Calculated properties

We ran HSE06@PBE on InGaO$_{3}$ (space group R$\bar{3}$) (biaxial ε$_{∥}$ = -1%, (0001) plane) and found that its calculated band-gap energy is 3.09 eV. In experiments on unstrained InGaO3 (β-Ga2O3 type, C2/m), the band gap is 3.3 eV (approximate).
When Ni2SSe (space group P3m1) is calculated with PW91, the electronic density of states near the Fermi level (within about 0.2 eV) is 0.993 states/eV per atom and the ⟨v$_{F}$⟩ is 3.572 10⁵ m/s.
We ran PET-OMAD-S (machine-learned potential) on CsSn$_{2}$PCl$_{6}$ (space group P4/mmm) (remark: without LO-TO splitting) and found that its highest phonon wavenumber at q = 0 (without LO–TO splitting) is 192 cm^-1.
We ran DFT (PBE) on BaNi$_{2}$PAs (space group P4mm) (under uniaxial strain of -1.6% in the [110] direction) and found that its net spin moment is 0.10 μB/atom.
When ZrTaC$_{2}$ (space group R$\bar{3}$m) (under uniaxial strain of +1.2% in the [0001] direction) is calculated with r²SCAN+rVV10, the electronic density of states near the Fermi level (within about 0.2 eV) is 0.267 states/eV per atom and the ⟨v$_{F}$⟩ is 7.768 10⁵ m/s.
We ran SevenNet-l3i5 (machine-learned potential) on CaPbTi$_{2}$O$_{6}$ (space group Pmm2) (remark: doubtful: it relaxed to a cell whose proportions differ from the given one's by over 8%) and found that its incompressibility is 66 GPa.
When W$_{3}$VS$_{8}$ (space group Pmm2) is calculated with r²SCAN+rVV10, the electronic density of states near the Fermi level (within about 0.4 eV) is 0.221 states/eV per atom.
When a sheet of SnHfS4 (on the lattice of SnPtS4) is calculated with DFT (PBEsol) (remark: doubtful: the gap is so narrow that the bands may be inverted), the electron effective mass is 0.30 mₑ.
We ran GFN1-xTB (tight binding) on 8H-SiC (space group P63mc) (+0.8% biaxial strain in the (0001) plane) and found that its reciprocal of the direction-averaged inverse hole effective mass is 0.889 mₑ, its strain energy per atom is 2.195 meV atom⁻¹ and its average in-plane normal stress (+ tensile, − compressive) is 3.839 GPa. Experimentally, unstrained SiC (α, hexagonal, P63mc) has a hole mass of 1 m_e.
When ordered Hf$_{0.5}$Zr$_{0.5}$C (space group P4/mmm) (ε = -4.5% along [100], all other strain components zero) is calculated with DFT-LDA, the lowest optical-branch frequency at the BZ center (negative for an imaginary mode) is 193.2 cm^-1.
We ran DFT-LDA on FeZnAsCl (space group Cm) (biaxial ε$_{∥}$ = +2.4%, (001) plane) and found that its calculated band-gap energy is 0.00 eV.
When VPtTe$_{4}$ (space group P2/m) (biaxial ε$_{∥}$ = -2%, (001) plane) is calculated with PBE+D3(BJ), the net spin moment is 0.28 μB/atom.